First-principles data

Calculations on a Ga atom (bonded to 4 O; 2.68 Å from the defect) at an O vacancy (charge 0; the missing O was bonded to 1 In and 2 Ga; nearest metals Ga at 1.5 Å, In at 1.9 Å, Ga at 2.7 Å, Zn at 3.2 Å and Zn at 3.3 Å) in low-density a-InGaZnO₄ (ρ = 4.75 g/cm³) with HSE06 on r²SCAN geometries (remark: such values missed their lab check; a learned potential made the glass) yield a C_Q (e²qQ/h) of ⁷¹Ga of 29.6 MHz.